DFT (r2SCAN) gives NbHf3O8 (space group P2/m, No. 10) a volume of 12.4 Å³/atom.